[r²SCAN] PPd6Sn2 [P-62m, No. 189]: interband part of Im ε(ω) at a photon energy of 3 eV = 11, interband part of Im ε(ω) at a photon energy of 5 eV = 7.5
[r²SCAN] Ba2YReO6 [Fm-3m]: interband part of Im ε(ω) at a photon energy of 0.5 eV = 0.77, interband part of Im ε(ω) at a photon energy of 0.75 eV = 0.19, interband part of Im ε(ω) at a photon energy of 1 eV = 0.05, interband part of Im ε(ω) at a photon energy of 1.25 eV = 0.00, interband part of Im ε(ω) at a photon energy of 1.5 eV = 0.00, interband part of Im ε(ω) at a photon energy of 2 eV = 0.00
[r²SCAN] As3GeNi4Sr2 [P-4m2, No. 115]: interband part of Im ε(ω) at a photon energy of 3 eV = 5.9, interband part of Im ε(ω) at a photon energy of 5 eV = 8.0
[r²SCAN] AgMg2Sc [I4/mmm, No. 139]: interband part of Im ε(ω) at a photon energy of 0.5 eV = 77, interband part of Im ε(ω) at a photon energy of 0.75 eV = 56, interband part of Im ε(ω) at a photon energy of 1 eV = 38, interband part of Im ε(ω) at a photon energy of 1.25 eV = 27, interband part of Im ε(ω) at a photon energy of 1.5 eV = 21, interband part of Im ε(ω) at a photon energy of 2 eV = 15
[r²SCAN] Nb2Ta2Tc [I4/mmm, No. 139]: interband part of Im ε(ω) at a photon energy of 0.5 eV = 71, interband part of Im ε(ω) at a photon energy of 0.75 eV = 49, interband part of Im ε(ω) at a photon energy of 1 eV = 28, interband part of Im ε(ω) at a photon energy of 1.25 eV = 21, interband part of Im ε(ω) at a photon energy of 1.5 eV = 26, interband part of Im ε(ω) at a photon energy of 2 eV = 24
[r²SCAN] InLa2P3Pd4 [P-4m2, No. 115]: interband part of Im ε(ω) at a photon energy of 0.5 eV = 78, interband part of Im ε(ω) at a photon energy of 0.75 eV = 35, interband part of Im ε(ω) at a photon energy of 1 eV = 23, interband part of Im ε(ω) at a photon energy of 1.25 eV = 16, interband part of Im ε(ω) at a photon energy of 1.5 eV = 12, interband part of Im ε(ω) at a photon energy of 2 eV = 14
[r²SCAN] Ba2Si3Zn2 [Cmcm, No. 63]: interband part of Im ε(ω) at a photon energy of 3 eV = 18, interband part of Im ε(ω) at a photon energy of 5 eV = 6.9
[r²SCAN] GeNiV2 [P4/mmm, No. 123]: interband part of Im ε(ω) at a photon energy of 3 eV = 16, interband part of Im ε(ω) at a photon energy of 5 eV = 11